AgCuAl6 [P4/mmm], iron atom occupying a copper lattice site (Fe_{Cu}), substitution level 1/4 by LDA => substitution energy -0.4 eV
ordered PbS0.5Se0.5 [P4/mmm], (1 1 0) slab, 9.0 Å thick by GGA-PBEsol => electron affinity 3.7 eV
Li2TaNbO6 [R-3], (11-20) surface, 10.3 Å film by GGA-PBEsol => surface energy 1.1 J/m²
ordered Al0.5Ga0.5N [P3m1] by PET-MAD-S 1.6 (machine-learned potential) => volume 11 Å³ per atom
strontium titanate (SrTiO3) [P4/mmm], nitrogen atom occupying an oxygen lattice site (N_{O}) (site 2 of 2), 8.33% N-doped, under +1% (001) epitaxial strain by GGA-PBE => net spin moment of the cell 1 μB, largest spin moment on one atom 0.376 μB
ordered Zr0.5Ti0.5Si [Pmn21], (1 0 0) slab, 3.7 Å thick by LDA => density of states within about 0.2 eV of the Fermi level 0.733 states/eV per atom
ordered In0.5Ga0.5S0.5Se0.5 [R3m] by r²SCAN+D3(BJ) => hole mass (harmonic mean over directions) 0.332 m_e
KH3F4 [R-3c], neutral F vacancy (next to 1 H), 32-atom cell by PW91 => net spin moment of the cell 1 μB, largest spin moment on one atom 0.818 μB
LaGaSb2 [C2221], (1 1 0) slab, 8.5 Å thick by GGA-PBEsol => work function 4.5 eV
TiPtSi [Pnma], (0 1 0) slab, 7.6 Å thick by HSE => calculated band gap 0.0 eV
Ta2NbC3 [I4/mmm], (001) surface, 13.5 Å film by PET-MAD-S 1.6 (machine-learned potential) => surface energy 1.4 J/m²
NiCuAl2 [Cm], (0 1 0) slab, 5.8 Å thick by BLYP (remark: doubtful: it includes the strain energy of another functional's geometry) => surface energy 1.3 J/m²
Sn2S3Se [Cm], sheet, 1 layer by HSE06@PBE (remark: doubtful) => electron affinity 4.9 eV
TiSi [Cmmm], Sc substituting for Ti, 1 in 16 by revPBE => density of states within about 0.4 eV of the Fermi level 0.615 states/eV per atom
PtS2 [P-3m1], sheet, 5 layers by PBE+D3(BJ) => cleavage energy 0.6 J/m²
ordered Si0.5Ge0.5 [P1], neutral germanium monovacancy (V_{Ge}) (next to 1 Ge and 3 Si), 36-site supercell, μ_Ge at the Ge-rich limit by LDA (remark: doubtful: it includes the strain energy of another functional's geometry) => formation energy 3.0 eV
MgMnS3 [R-3] by LDA => calculated widest gap near the Fermi level 0.426 eV, calculated gap between filled and empty levels 0.426 eV
NiAg [P-6m2] by GGA-PBEsol (remark: doubtful) => density of states within about 0.2 eV of the Fermi level 1.137 states/eV per atom, mean Fermi velocity 2.701 10⁵ m/s, largest spin moment on one atom 0.286 μB
Nb5V2 [C2/m] by PET-OMat-S (machine-learned potential) => lowest optical phonon at the zone centre (negative if imaginary) 121.4 cm⁻¹
phenacite-type germanium nitride, bismuth atom occupying a germanium lattice site (Bi_{Ge}), substitution level 1/12 by PBEsol+D3(BJ) (remark: doubtful) => calculated widest gap near the Fermi level 0.503 eV
ordered WSe1.5Te0.5 [P3m1], antimony atom occupying a tellurium lattice site (Sb_{Te}), substitution level 1/4 by GGA-PBEsol (remark: doubtful: the moment doesn't fit the electron count, so bands are partly filled on this k-mesh) => net spin moment of the cell 0.528 μB, largest spin moment on one atom 0.086 μB
TiGa3, slab model of the (100) surface, thickness ~8 Å, Al replacing the outermost Ga atoms by GGA-PBE => density of states within about 0.2 eV of the Fermi level 0.736 states/eV per atom
HfZrTi2Si3Ge [Pm] by WC => volume 16 Å³ per atom
BaSrHf2O6 [P4/mmm] by r²SCAN (remark: doubtful: it includes the strain energy of another functional's geometry) => formation energy -3.7 eV per atom